Calculated properties

- orthorhombic Mo2O12Y5 (space group Pmn21), 600 K: r2SCAN+U lattice thermal conductivity along the a axis within a single 100 nm grain 2.2 W/m·K, lattice thermal conductivity κL of an individual 100 nm crystallite along the b axis 1.8 W/m·K, intragranular κ_lat along the c axis (grain size 100 nm) 2.0 W/m·K